At the DFT (r2SCAN) level, Cu1 Li2 S4 V1 [#16] shows an average volume per atom of 23.1 Å^3/atom.